Computed values

crystal & space group & functional & result \\
\hline
Co$_{2}$GdSiC & Cmcm, orthorhombic & DFT (r2SCAN) & average volume per atom 13 A^3/atom \\
Ni3Rh2Ga8 & Cmmm & DFT (r2SCAN) & formation energy -0.4 eV atom⁻¹ \\
HfZnF$_{6}$ & R$\bar{3}$, rhombohedral & DFT (r2SCAN) & effective mass of conduction electrons within the a–b plane 0.60 mₑ; electron effective mass along c 0.57 mₑ \\
NpPtSrO$_{6}$ & P$\bar{3}$1c, trigonal & DFT (r2SCAN) & abs(m$_{spin}$) on Np (SOC) 0.97 μ_B; total spin mag. moment incl. SO coupling 0.94 μB per formula unit \\
NpSr$_{4}$N$_{5}$ & I4, tetragonal & r2SCAN shifted to the HSE06 gap & refractive index n (λ → ∞) 2.41; optical dielectric constant 5.81; 589 nm refractive index 2.59; birefringence in the long-wavelength limit 0.143; birefringence (λ = 589 nm) 0.129; direct-transition absorption onset at α = 1 × 10⁴ cm⁻¹ 2.62 eV \\
Ag3Sn & P63/mmc & DFT (r2SCAN) & bulk modulus B$_{0}$ 89 GPa \\
CuLi$_{3}$Se$_{2}$ & Ibam, orthorhombic & r2SCAN + SOC & hole-band spin splitting 0.00 meV; VB spin-splitting coefficient α 0.00 eV Å; conduction-band spin splitting Δ$_{c}$ 0.00 meV; spin-splitting strength α in the conduction band 0.00 eV Å \\
W$_{2}$UAg$_{2}$O$_{10}$ & Pnma, orthorhombic & hybrid DFT (HSE06) & theoretical min. direct gap 2.77 eV; theoretical band gap with SOC 2.63 eV; theoretical spin-orbit-corrected direct band-gap energy 2.67 eV \\
FeScSi & Pnma, orthorhombic & DFT (r2SCAN) & mean Sc Bader volume 10.8 Å3; mean Fe Bader volume 14.8 Å3; mean Si Bader volume 20.5 Å3 \\
Pt2Cu3Zn & Cmmm & DFT (r2SCAN) & mean Pt Bader volume 17.7 Å3; mean Cu Bader volume 10.9 Å3; mean Zn Bader volume 10.7 Å3 \\
La2Zr3Ge4 & P21/c & DFT (r2SCAN) & average Bader charge of La 1.33 e; average Bader charge of Zr 1.27 e; average Bader charge of Ge -1.62 e \\
NbP$_{2}$NCl$_{12}$ & C2/c, monoclinic & hybrid DFT (HSE06) & theoretical min. direct gap 3.62 eV; theoretical band gap with SOC 3.56 eV \\
AlIrSr & P4/nmm, tetragonal & DFT (r2SCAN) & electric field gradient V$_{zz}$ at Sr 1.33 ×10²¹ V/m²; η of the EFG at Sr 0.00; absolute value of eQV_zz/h at the strontium nucleus 9.84 MHz; highest pure quadrupole resonance frequency of strontium 1.64 MHz; electric field gradient V$_{zz}$ at Al -0.46 ×10²¹ V/m²; η of the EFG at Al 0.00 \\
WLaRa$_{2}$O$_{6}$ & R$\bar{3}$m, rhombohedral & r2SCAN+U & average electron effective mass 1.50 mₑ \\
Au$_{2}$Pd$_{8}$Ge & C2/m, monoclinic & DFT (r2SCAN) & unscreened plasma energy of the conduction electrons 3.41 eV; minimum Drude plasma frequency over polarization directions 2.58 eV; plasmonic quality factor −ε$_{1}$/ε$_{2}$ at 633 nm 0.52; solar absorptivity of the opaque material 33 %; T$_{vis}$ of a 10 nm film 25 %; hyperbolic window width 0.00 eV \\
AgCa$_{4}$N & Cmcm, orthorhombic & r2SCAN+rVV10 & average Bader charge of Ca 1.22 e; average Bader charge of Ag -2.79 e; average Bader charge of N -2.10 e \\
Pt$_{5}$SiSb & P4/mmm, tetragonal & DFT (r2SCAN) & free-carrier plasma frequency 3.84 eV; root-mean-square Fermi velocity 4.60 ×10⁵ m/s; ρλ 16.4 ×10⁻¹⁶ Ω m²; ω$_{p}$,min 3.46 eV; Drude plasma energy (maximum over directions) 4.51 eV; ρλ product along the best axis 11.6 ×10⁻¹⁶ Ω m² \\
SrPd2Sn & Pnma & DFT (r2SCAN) & mean Sr Bader volume 19.3 Å3; mean Pd Bader volume 24.3 Å3; mean Sn Bader volume 23.0 Å3 \\
CaPd2Ga5 & Immm & DFT (r2SCAN) & density of states at the Fermi level 0.26 per eV per atom \\
FeMg$_{3}$Si$_{2}$O$_{8}$ & Pmc2$_{1}$, orthorhombic & r2SCAN+U & magnetic moment per atom 0.0 μ_B/atom \\
Pb$_{2}$CaI$_{6}$ & R$\bar{3}$m, rhombohedral & r2SCAN+rVV10 & bulk/shear modulus ratio 1.98; longitudinal sound velocity 2.10 km/s; speed of sound (transverse waves) 1.15 km/s; mean sound speed 1.29 km/s; Debye temperature (Θ$_{D}$) 110 K; minimum phonon thermal conductivity 0.20 W/(m·K) \\
InBeNaF$_{4}$ & P2$_{1}$/m, monoclinic & r2SCAN+rVV10 & formation energy -2.9 eV atom⁻¹ \\
Al$_{2}$Cu$_{9}$Ca$_{3}$ & Immm, orthorhombic & DFT (r2SCAN) & Ca 3d partial density of states at the Fermi level per eV per Ca atom 0.35; Cu 3d partial density of states at the Fermi level per eV per Cu atom 0.096; Al 3p partial density of states at the Fermi level per eV per Al atom 0.80 \\
Nb$_{10}$Ge$_{6}$N & P$\bar{3}$1m, trigonal & DFT (r2SCAN) & Nb 4d partial density of states at the Fermi level per eV per Nb atom 0.87; Ge 4s partial density of states at the Fermi level per eV per Ge atom 0.014; Ge 4p partial density of states at the Fermi level per eV per Ge atom 0.12; N 2p partial density of states at the Fermi level per eV per N atom 0.080 \\